Calculated properties

CH₂NCH(ads) → CHNCH(ads) + H(ads) on the Pt(111) surface / rev-vdW-DF2 (remark: not checked against measurements) / ΔE_r (each adsorbed species calculated separately) 0.13 eV
HF₂⁻-induced splitting of the Si–N bond of the water-solvated silicon nitride cluster SiF₃-N(SiH₃)₂, no explicit water beyond the model, etchant concentration 1 mol·L⁻¹, associative mechanism / PBE0-D3(BJ)/SMD//B3LYP-D4 (remark: this method missed its lab check; with so few waters the barrier may be far off; ωB97M-V's Si-N barriers are far below those from measured etch rates) / Gibbs free energy barrier at 25 °C (largest rise from the reactants or any preceding minimum) 51.5 kJ mol⁻¹ / common logarithm of the transition-state theory (TST) rate per bond per second in 1 molar etchant at 25 °C 3.8